polar Pca2₁ phase of HfO2 with 3.12 cat.% Ba and compensating vacancies on 1.56% of O sites, stress-free, Hf31BaO63 SQS supercell, one configuration by HSE06 (remark: not checked against measurements) → computed electronic band gap (counting any defect levels) 5.57 eV